Computed values

Formula; Symmetry; Case; Theory; Density of states within about 0.4 eV of the Fermi level [states/eV per atom]
ZrC12; Fm-3m; on the lattice of ZrB12; DFT (PBEsol); 0.489